Calculated properties

Calculations on the point defect V_{O}[0] (next to 1 Cd, 2 Mg and 3 Zn) in monoclinic Zn2CdMgO4 [P2/m] (32-atom simulation cell) with HISS yield a calculated widest DOS gap near the Fermi level EF of 2.555 eV and a calculated HOMO-LUMO gap of 2.555 eV.

Calculations on the point defect Au_{i}[0] in orthorhombic AuFrSe [Cmcm] (24-atom simulation cell) with DFT (PBEsol) yield a calculated widest DOS gap near the Fermi level EF of 0.828 eV and a calculated HOMO-LUMO gap of 0.000 eV.

With hybrid DFT (HSE06), we obtain for a (010)-oriented orthorhombic PtNbSi surface [Pnma] (film 5.7 angstroms in thickness) (remark: doubtful: it includes the strain energy of another functional's geometry) a surface formation energy of 2.6 J/m2.

With rVV10, we obtain for Hf3Zr2SSe9 [Cm] a volume of 26 Å³/atom.

With hybrid DFT (HSE06), we obtain for rhombohedral Ti3Si5C8 [R3m] a formation energy of -0.2 eV/atom.

Calculations on Pd5PtSn8 [P2/m] with MACE-MPA-0 (machine-learned potential) yield a vt (polycrystal) of 1.599 km s⁻¹ and a Debye temperature ΘD from the average sound velocity of 191.4 K.

Calculations on orthorhombic cobalt chromate [Cmcm] with PBEsol+DMFT yield a maximum PM-phase persistent d-shell moment of 1.374 μB, a maximum equal-time d-shell moment of 1.818 μB and a mass enhancement m*/m of 2.538.

Calculations on the point defect V_{Se}[0] in a sheet of MoWS3Se (36-atom simulation cell) with optB86b-vdW (remark: doubtful) yield a VBM depth below vacuum of 6.0 eV.

With r2SCAN+SOC, we obtain for the point defect Cd_{Bi} in rhombohedral Sc4C2Bi [R-3m] (1 in every 4 substituted) a mean density of states in a window of roughly ±0.4 eV centred on EF of 0.589 states/eV per atom.

With PET-MAD-S 1.6 (machine-learned potential), we obtain for the (110) surface of Mg3Au2In [P4/mmm] (9.4 Å film) a surface formation energy of 0.8 J/m2.

With DFT (LDA), we obtain for the point defect Cd_{Zn} in orthorhombic ZnBeI4 [I222] (1 in every 8 substituted) a calculated widest DOS gap near the Fermi level EF of 3.157 eV and a calculated HOMO-LUMO gap of 3.157 eV.

With DFT (r2SCAN), we obtain for the (001) surface of YNiGe2 [Cmcm] (4.1 Å film) an E_vac − EF of 4.3 eV.

With DFT (LDA), we obtain for the point defect V_{N}[0] (site 6 of 6) in monoclinic Al3GaN3P [Cm] (32-atom supercell, elemental reference states) (remark: doubtful: it includes the strain energy of another functional's geometry) a formation enthalpy of 5.2 eV.

With DFT (PBEsol), we obtain for a (100) film of ZnCaBa (roughly 14 angstroms thick, using the ordered phase's crystallographic axes, outermost calcium atoms replaced by strontium) a mean nearest-neighbour (NN) spacing of 3.205 Å, a thickness between the outermost atoms of 11.82 Å and a substituent–host nearest-neighbor distance in the film of 3.194 Å.

With SCAN+rVV10, we obtain for the point defect Pb_{In} (site 2 of 2) in orthorhombic Al3In3B2N8 [Cmm2] (1 in every 6 substituted) (remark: doubtful) a net spin magnetisation per cell of 0.498 μB and a maximum local spin moment of 0.087 μB.

With r2SCAN+SOC, we obtain for the (11-20) surface of SrCaF2 [R-3m] (12.3 Å film) (remark: doubtful: it includes the strain energy of another functional's geometry) a surface formation energy of 0.5 J/m2.

With HISS, we obtain for the point defect Fe_{V}[0] in rhombohedral FeV3Ti2 [R-3m] (24-atom simulation cell) a mean density of states in a window of roughly ±0.4 eV centred on EF of 0.488 states/eV per atom.

Calculations on Sb substituting for Sn (site 1 of 2) in Mg3Sn2ZnO6 [Pm] (1 in 4) with HSE06+D3(BJ) (remark: doubtful: it includes the strain energy of another functional's geometry) yield a substitutional energy of 1.7 eV.

With DFT (PBEsol), we obtain for a (10-10) film of Pt2RuSc3 (~12 Å thick ({211} of the parent cubic lattice), outermost Pt replaced by Cu) (remark: doubtful) a mean density of states in a window of roughly ±0.2 eV centred on EF of 0.546 states/eV per atom.

With DFT (r2SCAN), we obtain for the (100) surface of SrMgPt2Zn [I-4m2] (8.3 Å film) a mean density of states in a window of roughly ±0.2 eV centred on EF of 0.488 states/eV per atom.

Calculations on orthorhombic GaAgSTe [I212121] with DFT (r2SCAN) yield a formation energy of -0.5 eV/atom.

With hybrid DFT (HSE06), we obtain for the (110) surface of MnCo4 [I4/m] (7.7 Å film) a net magnetic moment μ of 2.4 μ_B/atom.

With PET-MAD-S 1.6 (machine-learned potential), we obtain for the point defect V_{Ta}[0] in tetragonal Ru9WTa2 [P4/mmm] (48-atom supercell, elemental reference states) a formation enthalpy of 4.3 eV.

With r2SCAN+D3(BJ), we obtain for a sheet of monoclinic SnHfSSe3 [Pm] (number of layers: 2) a VBM depth below vacuum of 6.2 eV.

With DFT (PBEsol), we obtain for the point defect V_{In}[0] (6-fold site) in rhombohedral In4SnMnS8 [R3m] (28-atom simulation cell) (remark: not the ground state) a mean density of states in a window of roughly ±0.4 eV centred on EF of 0.234 states/eV per atom, a spin polarization P close to the Fermi level of 4.17 %, a net spin magnetisation per cell of 6.893 μB and a maximum local spin moment of 3.334 μB.

Calculations on a (001)-oriented PbFCl-type NdSF surface (film 20.4 angstroms in thickness) with DFT (PBEsol) yield an electron affinity (EA) of 5.5 eV.

Calculations on a (10-10)-oriented hexagonal Bi2PtSr6 surface [P-62m] (film 22.9 angstroms in thickness) with DFT (r2SCAN) yield a mean density of states in a window of roughly ±0.2 eV centred on EF of 0.636 states/eV per atom.

Calculations on the point defect V_{Zr}[0] (site 1 of 2) in monoclinic Zr3Hf4N8 [C2/m] (30-atom supercell, elemental reference states) with PET-MAD-S 1.6 (machine-learned potential) yield a formation enthalpy of 3.7 eV.

Calculations on the point defect Ni_{Rh} in cubic RhScLiSb [F-43m] (1 in every 8 substituted) with MS0 yield a calculated widest DOS gap near the Fermi level EF of 0.812 eV and a calculated HOMO-LUMO gap of 0.000 eV.

Calculations on a (0001)-oriented hexagonal Sn2Ta surface [P6422] (film 9.8 angstroms in thickness) with r2SCAN-L yield a mean density of states in a window of roughly ±0.2 eV centred on EF of 0.983 states/eV per atom.

Calculations on orthorhombic MgAsP [Pna21] with WC (remark: doubtful: it includes the strain energy of another functional's geometry) yield a formation energy of -0.3 eV/atom.

With DFT (r2SCAN), we obtain for a (0001)-oriented rhombohedral Y2La3 surface [R-3m] (film 14.6 angstroms in thickness) an E_vac − EF of 3.1 eV.